First-principles data

Formula, Theory, Remark, Glass-limit thermal conductivity at room temperature from Cahill's formula [W/m·K], High-temperature amorphous limit of thermal conductivity (Cahill–Pohl) [W/m·K], Longitudinal speed of sound [km/s], Shear-wave velocity V_S [km/s]
melt-quenched amorphous Hf-Si-Ta-O (cation ratio Hf:Si:Ta = 55:36:9), r2SCAN+rVV10, a learned potential made the glass, 0.82, 0.88, 4.26, 2.37